transition-state theory on r2SCAN+rVV10 predicts that the reaction Ru(tmm)(CO)3 → Ru(tmm)(CO)2* + CO (Ru(tmm)(CO)3 = tricarbonyl(trimethylenemethane)ruthenium) at a full inhibitor layer of butyltrihydroxysilane (bound by Si(nBu)(OH)3 + H* → SiC4H11O2* + H2O; 2.8 per nm²) on amorphous SiO2 with 4.1 OH per nm² (1.45 nm² cell, gas at 10 Pa) (remark: not checked against measurements; from a constrained structure, not a true saddle; one patch of a glass that a learned potential made; the slab has a lower form; with estimated vibrations) has a base-10 logarithm of the Arrhenius A factor for reaction from the adsorbed precursor state in s⁻¹ at 250 °C of 11.9 and a log10 of the rate constant from the adsorbed state in s⁻¹ at 250 °C of -18.9.
transition-state theory with Eckart tunneling on PW6B95-D3(BJ)//ωB97X-D3(BJ) predicts that the gas-phase silylation MoO2(acac)2 + Si2H6 → MoO2(SiH3)(acac) + SiH3OC(CH3)(CHC(CH3)(O)) (acac: acetylacetonate) (remark: not checked against measurements; part of the path wasn't followed, so the barrier may be higher) has a log₁₀ of the second-order rate constant (cm³ molecule⁻¹ s⁻¹) in the infinite-pressure limit at 100 °C of -38.6, a log₁₀ of the second-order rate constant (cm³ molecule⁻¹ s⁻¹) in the infinite-pressure limit at 200 °C of -33.8, a log₁₀ of the second-order rate constant (cm³ molecule⁻¹ s⁻¹) in the infinite-pressure limit at 300 °C of -30.6 and a log₁₀ of the second-order rate constant (cm³ molecule⁻¹ s⁻¹) in the infinite-pressure limit at 400 °C of -28.3.
ωB97M-V//ωB97X-D3(BJ) predicts that the gas-phase dissociative ionization e⁻ + AlMe2(AsH3) → AlMe2 + AsH3⁺ + 2 e⁻ (remark: not checked against measurements) has a thermodynamic threshold energy at 0 K of 9.94 eV.
DFT-HSE06 predicts that amorphous indium zinc oxide (1:1 In:Zn) with one O replaced by N (at an O site originally bonded to Zn at 1.95 Å, In at 2.05 Å, In at 2.11 Å, Fermi level at the conduction band minimum, against ½N2 and ½O2) (remark: a learned potential made the glass; not checked against measurements, and a related check on crystals missed; a single hole may be bound too weakly; one site in one model) has a formation energy in charge state 0 of 4.59 eV.
HSE06-D3(BJ)//r2SCAN+rVV10 gives the reaction O-H* + HfI4 → O-HfI3* + HI on hydroxylated m-ZrO₂(-111) with 4.5 bridging OH/nm² (1.33 nm² cell) (remark: r2SCAN+rVV10 missed its lab check on barriers; a lower path may exist; other bonds change too) a transition-state energy relative to the separated reactants of -2.76 eV.
transition-state theory on HSE06-D3(BJ)//r2SCAN+rVV10 predicts that the reaction [C3H4F3S]* + MoCl5 → Cl* + [C3H4F3S]MoCl4 at a full inhibitor layer of CF3C2H4SH (bound by CF3C2H4SH + NH2* → C3H4SF3* + NH3; 3.4 per nm²) on a-Si₃N₄ slab terminated by NH₂ (4.3 nm⁻²) and NH (4.3 nm⁻²) (1.16 nm² cell, gas at 10 Pa) (remark: not checked against measurements; an unconfirmed saddle; its edge-sharing tetrahedra may be unusually reactive; one patch of a glass that a learned potential made; the slab has a lower form; with estimated vibrations) has an Arrhenius activation energy Ea with the adsorbed state as initial state, T = 400 °C of 1.31 eV, a log10 of the rate constant from the adsorbed state in s⁻¹ at 400 °C of 0.9, a decadic logarithm of the reverse reaction rate constant, k in s⁻¹, at 400 °C of -1.0 and a log10 of the reactive sticking probability at 400 °C of -12.3.
PBEsol (partly with r2SCAN force constants) + T-matrix and Boltzmann transport gives Zn in an interstitial position (Znᵢ) in AlN (neutral, 1e20 defects/cm³, averaged over directions) (remark: the same calculation in r2SCAN missed its lab check) a kL (T = 200 K) of 140 W m⁻¹ K⁻¹, a kL (T = 400 K) of 84.3 W m⁻¹ K⁻¹ and a kL (T = 600 K) of 63.2 W m⁻¹ K⁻¹.
rev-vdW-DF2//r2SCAN+rVV10 predicts that the reaction 1/2 O2(g) → O(surface) on 4H-SiC(0001), with one H on each top Si atom, after adsorbing 1.0 O per nm² (0.98 nm² cell) (remark: r2SCAN+rVV10 missed its lab check on metals; on the hexagonally stacked one of this polytype's two terraces) has a ΔEr averaged over coverage from 0 to this value of -3.30 eV.
DFT-PBEsol predicts that a cluster of 5 Ag atoms on a WSe₂ monolayer (lowest form found, unreacted with the surface) (remark: the same calculation in r2SCAN+rVV10 missed its lab check; the flat form isn't level) has an average adatom–adatom binding energy per atom of the cluster, isolated-adatom reference (positive = attractive) of 1.03 eV, a reaction energy for cluster(N) → cluster(N−1) + isolated adatom, all adsorbed of 1.36 eV, an energy per atom above the bulk-metal reference of 1.37 eV, a mean adsorption energy per atom relative to free atoms (positive = exothermic) of 1.72 eV and an energy to split into supported clusters of 3 and 2 atoms of 1.61 eV.
r2SCAN on HSE06 geometries predicts that a complex of a N monovacancy and a Si monovacancy (VN–VSi) in sinoite (Si₂N₂O) (charge +1, spin 1, about C1 symmetry, nucleus: N with 2 Si at 1.72 Å, with the most spin) (remark: in a test radical the isotropic part was over 25% off the all-electron value) has an a_iso(¹⁴N) of 24.7 MHz and a nitrogen-14 anisotropic hyperfine parameter (A∥ − a)/2 of 19.5 MHz.
scalar-relativistic r2SCAN predicts that an isolated pair of neutral O and Ca atoms (lowest electronic state found, spin-unrestricted) has a net number of unpaired spins at a separation of 0.1 Å of 2, a net number of unpaired spins at a separation of 0.5 Å of 2, a net number of unpaired spins at a separation of 0.6 Å of 2, a net number of unpaired spins at a separation of 0.8 Å of 0.00, a net number of unpaired spins at a separation of 0.9 Å of 0.00 and a net number of unpaired spins at a separation of 1 Å of 0.00.
r2SCAN on r2SCAN+rVV10 geometries gives intact adsorbed Si2H6 on bare Cu(111) (coverage 1.14 per nm²) (remark: partly dissociated, with a bond stretched by over 18%; at best metastable, as a reacted form is lower) a work function with the adsorbate present of 4.45 eV.